Simulation summary

CrPd2Au (P4/mmm, #123), Li on the Au site (Li_Au), 1-in-8 replacement / r2SCAN / ΔE_sub -0.17 eV
Hf2CuGa (Fm-3m, #225), Co on the Cu site (Co_Cu), doped with 25% cobalt / PBEsol+DMFT (remark: doubtful: the cells may differ in a second way, such as a distortion that only some of them made, so their differences needn't come from the stated change) / largest long-lived d-shell local moment in the paramagnetic state 0.305 μ_B / max. instantaneous d moment 1.462 μ_B
ordered Ta2W0.5Mo0.5 (P4/mmm, #123) / N12 / average DOS within approximately ±0.2 eV of the Fermi level 0.983 states/eV per atom
ordered YAs0.75Sb0.25 (Cmmm, #65) / SCAN / average DOS within approximately ±0.4 eV of the Fermi level 0.104 states/eV per atom